Computed values

At the r2SCAN+rVV10 level, FeV3S4Cl4 (Cc) (remark: the magnetic order is undecided) shows a largest atomic magnetic moment of 3.48 μ_B and a saturation magnetic polarisation Js of 0.05 T.

At the r2SCAN+rVV10 level, orthorhombic CmSBr (Pmmn, No. 59) shows a largest atomic magnetic moment of 6.68 μ_B, a saturation magnetic polarisation Js of 0.00 T and a magnetic energy difference ΔE = E_other − EFM (lowest-energy other order) of -15 meV per magnetic atom.